Calculated properties

r²SCAN+rVV10 gives the SnGe3Te4(10-14) surface (space group R3m) a γ_surf of 0.35 J/m^2.
r²SCAN gives the AgIn5Se8(001) surface (space group P-42m) (remark: may be polar) a γ_surf of 0.31 J/m^2.
r²SCAN predicts that the ScPt2(118) surface (space group I41/amd) has a γ_surf of 1.87 J/m^2.
r²SCAN predicts that the alpha-titanium(10-10) surface has a γ_surf of 2.24 J/m^2. When Ti (P63/mmc) is measured, the mean surface energy is 1.7 J/m².
r²SCAN gives the Rb2CdO2(010) surface (space group Pbcn) a γ_surf of 0.44 J/m^2.
r²SCAN gives the (001) surface of Sr2BiRhO6 (space group C2/m) a γ_surf of 0.95 J/m^2.
r²SCAN gives the (112) surface of LaIrIn2 (space group Cmcm) a γ_surf of 0.89 J/m^2.
r²SCAN predicts that the MnAl2Si(10-11) surface (space group P63/mmc) has a γ_surf of 1.54 J/m^2.
r²SCAN predicts that the Au4Pb3(041) surface (space group Cmcm) has a γ_surf of 0.54 J/m^2.
r²SCAN gives the (111) surface of Cs2Ti2O5 (space group C2/m) a γ_surf of 0.41 J/m^2.
r²SCAN+rVV10 gives the chalcopyrite cadmium tin diarsenide(312) surface a γ_surf of 0.79 J/m^2.
r²SCAN+rVV10 gives the (10-17) surface of Bi2SiSe4 (space group R3m) (remark: may be polar) a γ_surf of 0.38 J/m^2.
r²SCAN predicts that the ZnGaAlS4(101) surface (space group I-4) has a γ_surf of 0.73 J/m^2.
r²SCAN predicts that the HgGa4Sb4Te(11-23) surface (space group R3m) has a γ_surf of 0.51 J/m^2.
r²SCAN predicts that the KNi2Ga9(20-21) surface (space group P6/mmm) (non-spin-polarized) has a γ_surf of 0.72 J/m^2.
r²SCAN+rVV10 predicts that the Ba2Mn2Bi2O(0001) surface (space group P63/mmc) has a γ_surf of 0.86 J/m^2.
r²SCAN predicts that the UNi2Si2(103) surface (space group I4/mmm) has a γ_surf of 1.65 J/m^2.
r²SCAN predicts that the Chevrel-phase YMo6S8(21-31) surface (remark: perhaps lowered by a distortion) has a γ_surf of 0.67 J/m^2.
r²SCAN+rVV10 predicts that the HgCdPCl(010) surface (space group Pna21) has a γ_surf of 0.34 J/m^2.
r²SCAN+rVV10 gives the (10-11) surface of In2Bi (space group P63/mmc) (remark: perhaps lowered by a distortion) a γ_surf of 0.49 J/m^2.
r²SCAN predicts that the (001) surface of Ca4Nb25O40 (space group P2/m) has a γ_surf of 0.71 J/m^2.
r²SCAN+rVV10 gives the C8N2F4(010) surface (space group C2) (remark: may be polar) a γ_surf of 0.24 J/m^2.
r²SCAN+U predicts that the Ca2CrNbO6(10-1) surface (space group P21/c) has a γ_surf of 1.52 J/m^2.
r²SCAN+rVV10 predicts that the Ca2Au10Bi3(0001) surface (space group R3m) has a γ_surf of 0.96 J/m^2.